Calculations on an In atom (with a share of the trapped electrons; neighbours O at 2.12, 2.22, 2.24, 2.27 and 2.61 Å; nearest metal In at 2.79 Å; 5.37 Å from the defect) at an O vacancy holding one H (charge -1; as H on metal; the missing O was bonded to 3 In and 1 Ga; nearest metals Ga at 1.6 Å, In at 2.3 Å, In at 2.6 Å, In at 3.0 Å and In at 3.6 Å) in amorphous ternary oxide containing indium and gallium in a mole ratio of 3 to 1 with r2SCAN ΔSCF (remark: not checked against measurements; a learned potential made the glass; it may ionize in a larger cell; metals trap two of the electrons, and in HSE06 such forms are almost never as stable as charge +1; without the cell's charged background, about 0.2 eV higher per unit of positive charge) yield a core-electron binding energy shift ΔCEBE of In 3d from the In mean in the defect-free film of -0.45 eV.

With LAK ΔSCF on r2SCAN geometries, we obtain for an In atom (neighbours O at 2.14, 2.18, 2.24, 2.27 and 2.36 Å; H at 1.80 Å; nearest metal Ga at 3.04 Å; 1.8 Å from the defect) at an O vacancy holding one H (charge -1; as H on metal; the missing O was bonded to 3 In; nearest metals In at 1.8 Å, In at 1.9 Å, In at 2.1 Å, Ga at 3.5 Å and In at 3.7 Å) in amorphous phase of In-Ga-Zn-O with 3:1:1 cation stoichiometry (remark: not checked against measurements; a learned potential made the glass; it may ionize in a larger cell; metals trap two of the electrons, and in HSE06 such forms are almost never as stable as charge +1; without the cell's charged background, about 0.2 eV higher per unit of positive charge) a core-electron binding energy shift ΔCEBE of In 3d from the In mean in the defect-free film of 0.01 eV.

Calculations on the H_{i}–O_{i} center in bixbyite In2O3 (charge -1, atom: In with 6 O at 2.03 to 2.22 Å, 4.2 Å from the defect) with r2SCAN ΔSCF (remark: such values missed their lab check, which had only other elements) yield an In 3d core-level shift relative to the same site in the perfect crystal of -0.51 eV, an In 3d binding energy minus its site-averaged value in the defect-free lattice of -0.55 eV, an initial-state In 3d binding-energy shift with respect to the corresponding site in the pristine crystal of -0.52 eV and a final-state term of the In 3d CLS (referenced to the equivalent site in the defect-free bulk) of 0.01 eV.

With HSE06 ΔSCF on r2SCAN geometries, we obtain for an In atom (with a share of the trapped electrons; neighbours O at 2.17, 2.19, 2.26, 2.37 and 2.55 Å; nearest metal Ga at 2.79 Å; 3.07 Å from the defect) at interstitial H (charge -1; as a hydroxyl; nearest metals Ga at 2.6 Å, Zn at 2.6 Å, Zn at 2.8 Å, In at 2.9 Å and In at 3.1 Å) in amorphous InGaZnO4 (remark: not checked against measurements; a learned potential made the glass; metals trap two of the electrons, and in HSE06 such forms are almost never as stable as charge +1; without the cell's charged background, about 0.2 eV higher per unit of positive charge) a core-electron binding energy shift ΔCEBE of In 3d from the In mean in the defect-free film of -0.04 eV.

With r2SCAN ΔSCF, we obtain for an In atom (with a share of the trapped electrons; neighbours O at 2.15, 2.17 and 2.36 Å; nearest metal Ga at 2.69 Å; 3.96 Å from the defect) at interstitial H (charge -1; as a hydroxyl; nearest metals Zn at 2.5 Å, Ga at 2.5 Å, In at 2.7 Å, Ga at 2.8 Å and Ga at 2.8 Å) in amorphous phase of In-Ga-Zn-O with 2:2:1 cation stoichiometry (remark: not checked against measurements; a learned potential made the glass; metals trap two of the electrons, and in HSE06 such forms are almost never as stable as charge +1; without the cell's charged background, about 0.2 eV higher per unit of positive charge) a core-electron binding energy shift ΔCEBE of In 3d from the In mean in the defect-free film of 0.00 eV.

With r2SCAN ΔSCF, we obtain for an In atom (neighbours O at 2.13, 2.14, 2.15, 2.24, 2.25 and 2.41 Å; nearest metal Ga at 3.04 Å) in amorphous phase of In-Ga-Zn-O with 4:2:3 cation stoichiometry (undefected host, quenched structure no. 6) (remark: not checked against measurements; a learned potential made the glass) a core-electron binding energy shift ΔCEBE of In 3d from the In mean in the defect-free film of 0.31 eV.

Calculations on an In atom (with a share of the trapped electrons; neighbours O at 2.03, 2.10 and 2.16 Å; nearest metal Zn at 2.67 Å; 1.83 Å from the defect) at an O vacancy (charge 0; the missing O was bonded to 3 In and 1 Zn; nearest metals Zn at 1.7 Å, In at 1.8 Å, In at 2.2 Å, In at 2.6 Å and Zn at 3.5 Å) in amorphous In-Ga-Zn oxide (In:Ga:Zn = 2:1:1) with HSE06 ΔSCF on r2SCAN geometries (remark: not checked against measurements; a learned potential made the glass) yield a core-electron binding energy shift ΔCEBE of In 3d from the In mean in the defect-free film of -0.39 eV.

With LAK ΔSCF on r2SCAN geometries, we obtain for an In atom (neighbours O at 2.06, 2.10, 2.10, 2.12 and 2.25 Å; nearest metal In at 3.05 Å) in amorphous phase of In-Ga-Zn-O with 4:1:1 cation stoichiometry (undefected host, quenched structure no. 2) (remark: not checked against measurements; a learned potential made the glass) a core-electron binding energy shift ΔCEBE of In 3d from the In mean in the defect-free film of -0.04 eV.

With r2SCAN ΔSCF, we obtain for an In atom (neighbours O at 2.12, 2.13, 2.15, 2.16 and 2.20 Å; nearest metal Zn at 3.05 Å; 2.19 Å from the defect) at an O vacancy (charge +2; the missing O was bonded to 1 In, 1 Ga and 2 Zn; nearest metals In at 2.2 Å, Zn at 2.6 Å, Zn at 2.8 Å, Ga at 2.9 Å and Zn at 3.0 Å) in amorphous In-Ga-Zn oxide (In:Ga:Zn = 5:1:6) (remark: not checked against measurements; a learned potential made the glass; the structure isn't a minimum in HSE06; without the cell's charged background, about 0.2 eV higher per unit of positive charge) a core-electron binding energy shift ΔCEBE of In 3d from the In mean in the defect-free film of 0.52 eV.

With HSE06 ΔSCF on r2SCAN geometries, we obtain for an In atom (with a share of the trapped electrons; neighbours O at 2.10, 2.17, 2.40 and 2.64 Å; nearest metal In at 3.02 Å; 4.35 Å from the defect) at interstitial H (charge -1; as a hydroxyl; nearest metals Ga at 2.4 Å, Ga at 2.4 Å, Ga at 2.6 Å, In at 2.9 Å and In at 3.1 Å) in amorphous ternary oxide containing indium and gallium in a mole ratio of 1 to 1 (remark: not checked against measurements; a learned potential made the glass; it may ionize in a larger cell; metals trap two of the electrons, and in HSE06 such forms are almost never as stable as charge +1; includes a lasting rearrangement of the glass; without the cell's charged background, about 0.2 eV higher per unit of positive charge) a core-electron binding energy shift ΔCEBE of In 3d from the In mean in the defect-free film of -0.65 eV.

Calculations on a random atom in amorphous phase of In-Ga-Zn-O with 1:1:2 cation stoichiometry (defect-free) with LAK ΔSCF on r2SCAN geometries (remark: not checked against measurements; a learned potential made the glass) yield an avg. ΔBE(In 3d) (12 sites, vs. mean In BE of the defect-free film) of -0.11 eV, an In 3d binding energy minus its mean over In atoms in the defect-free film, lowest of 12 sites of -0.61 eV, a maximum ΔE_B(In 3d) over 12 sites, referenced to the mean for In in the defect-free film of 0.17 eV, an In 3d binding energy shift scatter (1σ, 12 sites) of 0.23 eV, an In 3d core-level shift (CLS) averaged over the 4 sites with 5 O as bonded neighbours and referenced to the mean In binding energy in the defect-free film of 0.00 eV and an In 3d core-level shift (CLS) averaged over the 8 sites with 6 O as bonded neighbours and referenced to the mean In binding energy in the defect-free film of -0.17 eV.

Calculations on an In atom (neighbours O at 2.15, 2.20, 2.21, 2.22, 2.36 and 2.39 Å; nearest metal In at 3.23 Å) in amorphous ternary oxide containing indium and zinc in a mole ratio of 1 to 1 (undefected host, quenched structure no. 1) with LAK ΔSCF on r2SCAN geometries (remark: not checked against measurements; a learned potential made the glass) yield a core-electron binding energy shift ΔCEBE of In 3d from the In mean in the defect-free film of 0.44 eV.

With r2SCAN ΔSCF, we obtain for an In atom (neighbours O at 2.08, 2.10, 2.19, 2.19 and 2.20 Å; nearest metal Ga at 3.08 Å; 1.92 Å from the defect) at an O vacancy (charge +2; the missing O was bonded to 3 In; nearest metals In at 1.9 Å, In at 2.2 Å, In at 2.6 Å, In at 3.5 Å and In at 3.7 Å) in amorphous phase of In-Ga-Zn-O with 10:1:1 cation stoichiometry (remark: not checked against measurements; a learned potential made the glass; the structure isn't a minimum in HSE06; includes a lasting rearrangement of the glass; without the cell's charged background, about 0.2 eV higher per unit of positive charge) a core-electron binding energy shift ΔCEBE of In 3d from the In mean in the defect-free film of 0.19 eV.

With LAK ΔSCF on r2SCAN geometries, we obtain for an In atom (neighbours O at 2.12, 2.16, 2.22, 2.23, 2.32 and 2.40 Å; nearest metal Zn at 3.01 Å) in amorphous ternary oxide containing indium and zinc in a mole ratio of 1 to 3 (undefected host, quenched structure no. 1) (remark: not checked against measurements; a learned potential made the glass) a core-electron binding energy shift ΔCEBE of In 3d from the In mean in the defect-free film of 0.27 eV.

Calculations on an In atom (with a share of the trapped electrons; neighbours O at 2.08, 2.09 and 2.14 Å; nearest metal Zn at 2.77 Å; 1.24 Å from the defect) at an O vacancy (charge 0; the missing O was bonded to 3 In and 1 Zn; nearest metals In at 1.2 Å, Zn at 2.1 Å, In at 2.3 Å, In at 3.1 Å and In at 3.2 Å) in amorphous ternary oxide containing indium and zinc in a mole ratio of 1 to 2 with r2SCAN ΔSCF (remark: not checked against measurements; a learned potential made the glass; the structure isn't a minimum in HSE06) yield a core-electron binding energy shift ΔCEBE of In 3d from the In mean in the defect-free film of -0.52 eV.

Calculations on an In atom (with a share of the trapped electrons; neighbours O at 2.20, 2.21, 2.23 and 2.23 Å; nearest metal In at 2.99 Å; 1.8 Å from the defect) at an O vacancy (charge 0; the missing O was bonded to 4 In; nearest metals In at 1.8 Å, In at 2.2 Å, In at 2.3 Å, In at 2.5 Å and In at 3.7 Å) in amorphous phase of In-Ga-Zn-O with 5:1:3 cation stoichiometry with r2SCAN ΔSCF (remark: not checked against measurements; a learned potential made the glass) yield a core-electron binding energy shift ΔCEBE of In 3d from the In mean in the defect-free film of -0.49 eV.

With HSE06 ΔSCF on r2SCAN geometries, we obtain for an In atom (with a share of the trapped electrons; neighbours O at 2.14, 2.18, 2.19, 2.22 and 2.38 Å; nearest metal Ga at 2.68 Å; 1.9 Å from the defect) at an O vacancy (charge 0; the missing O was bonded to 2 In and 2 Ga; nearest metals Ga at 1.5 Å, In at 1.9 Å, In at 2.3 Å, Ga at 2.5 Å and Ga at 3.4 Å) in amorphous ternary oxide containing indium and gallium in a mole ratio of 1 to 2 (remark: not checked against measurements; a learned potential made the glass) a core-electron binding energy shift ΔCEBE of In 3d from the In mean in the defect-free film of -0.72 eV.

Calculations on an In atom (with a share of the trapped electrons; neighbours O at 2.07, 2.20, 2.28 and 2.44 Å; nearest metal Ga at 2.57 Å; 2.84 Å from the defect) at interstitial H (charge -1; as a hydroxyl; nearest metals Ga at 2.4 Å, Ga at 2.5 Å, Zn at 2.6 Å, Zn at 2.7 Å and In at 2.8 Å) in amorphous In-Ga-Zn oxide (In:Ga:Zn = 1:3:2) with r2SCAN ΔSCF (remark: not checked against measurements; a learned potential made the glass; metals trap two of the electrons, and in HSE06 such forms are almost never as stable as charge +1; without the cell's charged background, about 0.2 eV higher per unit of positive charge) yield a core-electron binding energy shift ΔCEBE of In 3d from the In mean in the defect-free film of -0.22 eV.

With r2SCAN ΔSCF, we obtain for an In atom (with a share of the trapped electrons; neighbours O at 2.11, 2.14, 2.28 and 2.57 Å; nearest metal In at 2.87 Å; 2.08 Å from the defect) at an O vacancy (charge 0; the missing O was bonded to 2 In and 2 Ga; nearest metals In at 2.1 Å, In at 2.1 Å, Ga at 2.1 Å, Ga at 2.4 Å and In at 3.5 Å) in amorphous phase of In-Ga-Zn-O with 3:2:1 cation stoichiometry (remark: not checked against measurements; a learned potential made the glass) a core-electron binding energy shift ΔCEBE of In 3d from the In mean in the defect-free film of -0.45 eV.

With HSE06 ΔSCF on r2SCAN geometries, we obtain for the O_{P}–H_{i} center in InP (charge +2, atom: In with 1 O at 2.29 Å and 3 P at 2.53 to 2.56 Å, 2.3 Å from the defect) (remark: such values missed their lab check, which had only other elements; one k-point can split like atoms by about 0.3 eV) an In 3d XPS chemical shift relative to the defect-free host of 0.87 eV.